First-principles data

Mn substituting for Si at the (011) twin boundary in MnP-type NiSi, 1.51 solute atoms per nm² by DFT-PBEsol (remark: the solute's site lies off the boundary plane) -> μ(Mn solute) 3.65 Bohr magnetons